First-principles data

According to r²SCAN+rVV10, Ba2 Bi2 O2 Te3 (space group No. 12) has a closest Bi–O contact distance of 2.11 Å, a closest Ba–O contact distance of 2.63 Å and a closest Bi–Te contact distance of 3.10 Å.